Computed values

crystal & symmetry & case & functional & remark & result \\
\hline
AlGaTe5 & I-4 & - & HSE06 & - & formation energy -0.36 eV/atom \\
Au2AgNiIn2 & C2 & +3% biaxial strain in the (010) plane & r²SCAN & without LO-TO splitting & highest zone-center phonon frequency 199 cm-1 \\